Calculated properties

Crystal & Space group & Theory & Remark & Result \\
\hline
La(CO$_{3}$)F & P$\bar{6}$2m, hexagonal & DFT-r2SCAN & signs depend on the cell's orientation & r11 Pockels coefficient -2.60 pm/V \\
Ca$_{4}$As$_{2}$S & I$\bar{4}$2d, tetragonal & DFT-r2SCAN & signs depend on the cell's orientation & r63 Pockels coefficient -1.19 pm/V; r41 Pockels coefficient -1.19 pm/V \\
Ba2MgAs2 & Cmc21 & r²SCAN and r²SCAN+rVV10 & signs depend on the cell's orientation & r33 Pockels coefficient -3.63 pm/V; r23 Pockels coefficient 2.06 pm/V; r42 Pockels coefficient 1.92 pm/V; r13 Pockels coefficient 1.46 pm/V; r51 Pockels coefficient 1.14 pm/V \\
W3MoTe2Se6 & P-6m2 & r²SCAN and r²SCAN+rVV10 & signs depend on the cell's orientation & r22 Pockels coefficient -0.07 pm/V \\
FeSi4As4 & P1 & DFT-r2SCAN & signs depend on the cell's orientation & r22 Pockels coefficient 0.06 pm/V; r43 Pockels coefficient -0.06 pm/V; r13 Pockels coefficient 0.02 pm/V; r51 Pockels coefficient 0.01 pm/V; r42 Pockels coefficient 0.01 pm/V; r61 Pockels coefficient -0.01 pm/V \\
B$_{4}$C & Cm, monoclinic & DFT-r2SCAN & signs depend on the cell's orientation & r53 Pockels coefficient -0.07 pm/V; r21 Pockels coefficient -0.05 pm/V; r31 Pockels coefficient 0.02 pm/V; r51 Pockels coefficient 0.00 pm/V \\
rhabdophane-type LaPO$_{4}$ & - & DFT-r2SCAN & signs depend on the cell's orientation & r41 Pockels coefficient 0.09 pm/V \\
AlPSe$_{3}$S & P1, triclinic & r²SCAN and r²SCAN+rVV10 & signs depend on the cell's orientation & r52 Pockels coefficient -4.51 pm/V; r41 Pockels coefficient -4.34 pm/V; r63 Pockels coefficient -3.98 pm/V; r51 Pockels coefficient 1.98 pm/V; r11 Pockels coefficient 1.55 pm/V; r22 Pockels coefficient 1.47 pm/V \\
InGeNbO$_{6}$ & P4$_{2}$nm, tetragonal & DFT-r2SCAN & signs depend on the cell's orientation & r33 Pockels coefficient 5.54 pm/V; r51 Pockels coefficient -0.74 pm/V; r13 Pockels coefficient 0.29 pm/V \\
ordered SnSe$_{0.75}$S$_{0.25}$ & Pm, monoclinic & r²SCAN and r²SCAN+rVV10 & signs depend on the cell's orientation & r42 Pockels coefficient 0.58 pm/V; r51 Pockels coefficient 0.48 pm/V; r23 Pockels coefficient 0.41 pm/V; r53 Pockels coefficient -0.29 pm/V \\
Cu2InAlSeS3 & P1 & DFT-r2SCAN & signs depend on the cell's orientation & r12 Pockels coefficient 0.31 pm/V; r11 Pockels coefficient 0.30 pm/V; r53 Pockels coefficient 0.17 pm/V; r31 Pockels coefficient 0.12 pm/V; r62 Pockels coefficient 0.11 pm/V; r21 Pockels coefficient -0.01 pm/V \\
BiSiF$_{7}$ & P2$_{1}$, monoclinic & DFT-r2SCAN & signs depend on the cell's orientation & r52 Pockels coefficient -0.21 pm/V; r41 Pockels coefficient 0.16 pm/V \\
ordered Cd$_{0.8}$Zn$_{0.2}$Te & R3m, rhombohedral & r²SCAN and r²SCAN+rVV10 & signs depend on the cell's orientation & r33 Pockels coefficient 6.45 pm/V; r22 Pockels coefficient -4.19 pm/V; r51 Pockels coefficient -2.89 pm/V; r13 Pockels coefficient -2.77 pm/V \\
ZnInGaSe$_{4}$ & I$\bar{4}$, tetragonal & r²SCAN and r²SCAN+rVV10 & signs depend on the cell's orientation & r63 Pockels coefficient -4.02 pm/V; r41 Pockels coefficient -3.26 pm/V; r51 Pockels coefficient 0.55 pm/V; r13 Pockels coefficient 0.41 pm/V \\
KYSiS$_{4}$ & P2$_{1}$, monoclinic & DFT-r2SCAN & signs depend on the cell's orientation & r22 Pockels coefficient -2.34 pm/V; r32 Pockels coefficient 0.88 pm/V; r52 Pockels coefficient -0.69 pm/V; r12 Pockels coefficient 0.60 pm/V; r43 Pockels coefficient 0.56 pm/V; r61 Pockels coefficient 0.26 pm/V \\
CuCo$_{4}$GaS$_{8}$ & F$\bar{4}$3m, cubic & DFT-r2SCAN & signs depend on the cell's orientation & r41 Pockels coefficient -0.69 pm/V \\
SrAl$_{4}$S$_{7}$ & Pmn2$_{1}$, orthorhombic & DFT-r2SCAN & signs depend on the cell's orientation & r33 Pockels coefficient 3.74 pm/V; r23 Pockels coefficient 1.92 pm/V; r13 Pockels coefficient 0.99 pm/V; r51 Pockels coefficient 0.37 pm/V; r42 Pockels coefficient -0.34 pm/V \\
ordered Mg$_{0.5}$Cd$_{0.5}$O & Cm, monoclinic & DFT-r2SCAN & signs depend on the cell's orientation & r62 Pockels coefficient 0.73 pm/V; r13 Pockels coefficient -0.59 pm/V; r51 Pockels coefficient -0.37 pm/V; r33 Pockels coefficient 0.14 pm/V \\
KTbP$_{4}$O$_{12}$ & P2$_{1}$, monoclinic & DFT-r2SCAN & signs depend on the cell's orientation & r43 Pockels coefficient -0.73 pm/V; r32 Pockels coefficient -0.59 pm/V; r22 Pockels coefficient -0.37 pm/V; r41 Pockels coefficient 0.16 pm/V; r12 Pockels coefficient -0.15 pm/V; r52 Pockels coefficient 0.09 pm/V \\
CuGaCl$_{4}$ & P$\bar{4}$2c, tetragonal & DFT-r2SCAN & signs depend on the cell's orientation & r41 Pockels coefficient -3.31 pm/V; r63 Pockels coefficient -1.75 pm/V \\
Ca$_{3}$GeSe$_{4}$ & Pmm2, orthorhombic & r²SCAN and r²SCAN+rVV10 & signs depend on the cell's orientation & r51 Pockels coefficient 105 pm/V; r33 Pockels coefficient 12.3 pm/V; r13 Pockels coefficient 11.2 pm/V; r42 Pockels coefficient 3.51 pm/V; r23 Pockels coefficient 0.87 pm/V \\
melilite-type Nd$_{2}$Be$_{2}$SiO$_{7}$ & - & DFT-r2SCAN & signs depend on the cell's orientation & r41 Pockels coefficient -0.41 pm/V; r63 Pockels coefficient -0.34 pm/V \\
Mg$_{4}$B$_{6}$O$_{12}$S & I$\bar{4}$3m, cubic & DFT-r2SCAN & signs depend on the cell's orientation & r41 Pockels coefficient -0.03 pm/V \\
Cu2TeS3 & Cc & DFT-r2SCAN & signs depend on the cell's orientation & r53 Pockels coefficient -1.89 pm/V; r23 Pockels coefficient 0.89 pm/V; r13 Pockels coefficient -0.48 pm/V; r51 Pockels coefficient -0.06 pm/V \\